DFT results

* alpha-quartz silicon(IV) oxide (space group P3_221), nearest-neighbor H(i)–V(Si) pair, net charge +1, spin quantum number 1, approx. C1 local symmetry: r2SCAN on HSE06 geometries (remark: such values missed their lab check; not corrected for spin contamination; values under 150 MHz may be the supercell's) spin-spin dipolar zero-field splitting parameter D 60654 MHz, magnitude of the zero-field splitting parameter E (spin-spin contribution only) 62 MHz
* 4H-carborundum, nearest-neighbor V(Si)–Ti(Si) pair, 4H, charge state -2, S = 1, Si(h) and Si(k) sites, approx. Cs symmetry: DFT-HSE06 (remark: such values missed their lab check; not corrected for spin contamination; values under 150 MHz may be the supercell's) spin-spin dipolar zero-field splitting parameter D 1958 MHz, magnitude of the zero-field splitting parameter E (spin-spin contribution only) 18 MHz
* BN (space group F-43m), vacancy of B next to a vacancy of N, charge +2, spin 1, about C3v symmetry: r2SCAN on HSE06 geometries (remark: such values missed their lab check; not corrected for spin contamination) spin-spin dipolar zero-field splitting parameter D 4101 MHz, magnitude of the zero-field splitting parameter E (spin-spin contribution only) 0.00 MHz
* C (space group Fd-3m), vacancy of C next to interstitial H, charge 0, spin 3/2, about C3v symmetry: DD-PBE0 on HSE06 geometries (remark: such values missed their lab check; a state with opposed spins is lower; not HSE06's ground state; not corrected for spin contamination) spin-spin dipolar zero-field splitting parameter D 1887 MHz, magnitude of the zero-field splitting parameter E (spin-spin contribution only) 0.00 MHz